- In-Sn compound In₆Sn (space group #12), +0.75% equibiaxial strain in (001): GGA-PBEsol mean biaxial stress (tension positive) 0.623 GPa
- CdSiSeTe₂ (space group #160), -3.6% equibiaxial strain in (0001), other strain components zero: rVV10 mean biaxial stress (tension positive) -4.396 GPa
- Ir-Cu compound IrCu (space group #187), +2.25% equibiaxial strain in (0001): GGA-PBE (remark: doubtful) mean biaxial stress (tension positive) 9.722 GPa
- KLaNBr (space group R3m), +1.6% biaxial strain in the (11-20) plane: GGA-PBEsol mean biaxial stress (tension positive) 1.204 GPa
- hafnium zirconium niobium oxide Hf₂ZrNbO₈ (space group #25), +2% equibiaxial strain in (001): GGA-PBEsol mean biaxial stress (tension positive) 11.42 GPa
- hafnium titanate (space group #125), -2.4% equibiaxial strain in (001), other strain components zero: GGA-PBEsol mean biaxial stress (tension positive) -14.38 GPa
- Ge3Si3N8 (space group Imm2), -2.25% biaxial strain in the (001) plane: GGA-PBEsol mean biaxial stress (tension positive) -12.25 GPa
- strontium scandium niobium oxide Sr₂ScNbO₆ (space group #38), -3% equibiaxial strain in (010): GGA-PBEsol mean biaxial stress (tension positive) -9.354 GPa
- Rb₄KNaAu₂O₂ (space group #123), -4.5% equibiaxial strain in (001), other strain components zero: GGA-PBEsol mean biaxial stress (tension positive) -2.873 GPa
- Nd₂SbO₂ (space group #139), +1% equibiaxial strain in (110): GGA-PBE (remark: doubtful: the cell may not be fully relaxed) mean biaxial stress (tension positive) 0.912 GPa
- MoSeTe (space group #187), +2% equibiaxial strain in (0001): rev-vdW-DF2 mean biaxial stress (tension positive) 3.280 GPa
- scandium trichloride (space group #148), +4.5% equibiaxial strain in (0001): PBE+D3(BJ) mean biaxial stress (tension positive) 2.281 GPa
- Si₂GeO₆ (space group #21), +2.25% equibiaxial strain in (001): GGA-PBEsol mean biaxial stress (tension positive) 2.595 GPa
- R8 Ge (space group R-3), -0.75% biaxial strain in the (11-20) plane: Tersoff (force field) (remark: doubtful) mean biaxial stress (tension positive) -2.789 GPa
- Sn₂GeTe₃ (space group #164), +1% equibiaxial strain in (0001): MS2 mean biaxial stress (tension positive) 0.497 GPa
- dipotassium disilicate (space group #88), -1% equibiaxial strain in (110): GGA-PBEsol mean biaxial stress (tension positive) -0.574 GPa
- Ga-Al compound GaAl₂ (space group #164), -1.2% equibiaxial strain in (0001): LDA (remark: doubtful: the k-mesh, or the interpolation on it, may be too coarse) mean biaxial stress (tension positive) -2.020 GPa
- Au2In6Sn (space group P-3m1), -2.4% biaxial strain in the (0001) plane: GGA-PBEsol mean biaxial stress (tension positive) -2.507 GPa
- phenacite-type trigermanium tetranitride, +2.4% equibiaxial strain in (0001), other strain components zero: GGA-PBEsol mean biaxial stress (tension positive) 10.04 GPa
- scandium indium nitride Sc₄InN₅ (space group #166), +3% equibiaxial strain in (0001): GGA-PBEsol mean biaxial stress (tension positive) 12.74 GPa
- Nb-Ru-Cu-Al compound NbRuCuAl (space group #47), +2.4% equibiaxial strain in (001), other strain components zero: GGA-PBEsol (remark: doubtful) mean biaxial stress (tension positive) 10.60 GPa
- K-Na-Ga compound KNa₃Ga₆ (space group #107), +3% equibiaxial strain in (001), other strain components zero: LDA mean biaxial stress (tension positive) 2.738 GPa
- zirconium tungsten vanadium oxide Zr₂WVO₈ (space group #65), -1% equibiaxial strain in (001): MACE-MPA-0 (machine-learned potential) mean biaxial stress (tension positive) -2.372 GPa
- Ge₂SbGaTe₅ (space group #156), -3% equibiaxial strain in (0001): rev-vdW-DF2 mean biaxial stress (tension positive) -2.376 GPa
- 2H-tungsten(IV) telluride, +2.4% equibiaxial strain in (0001), other strain components zero: rev-vdW-DF2 mean biaxial stress (tension positive) 3.474 GPa
- V₂STe₂ (space group #156), -3.6% equibiaxial strain in (0001), other strain components zero: GGA-PBE mean biaxial stress (tension positive) -9.065 GPa
- In-Sn compound InSn (space group #67), -3% equibiaxial strain in (100): GGA-PBE mean biaxial stress (tension positive) -0.713 GPa
- AgAu2N (space group P4/mmm), -1% biaxial strain in the (001) plane: GGA-PBE mean biaxial stress (tension positive) -2.563 GPa
- Ge₂Ga₂Te₅ (space group #164), -1.6% equibiaxial strain in (0001): rev-vdW-DF2 mean biaxial stress (tension positive) -1.371 GPa
- Au-Ag-In compound AuAg₂In (space group #156), +2.4% equibiaxial strain in (112̄0), other strain components zero: GGA-PBE mean biaxial stress (tension positive) 3.290 GPa
- Pb₂SeTe (space group #26), -1.5% equibiaxial strain in (100): GGA-PBEsol mean biaxial stress (tension positive) -1.095 GPa
- Ag3CuAl8 (space group C222), -0.8% biaxial strain in the (001) plane: GGA-PBE mean biaxial stress (tension positive) -1.134 GPa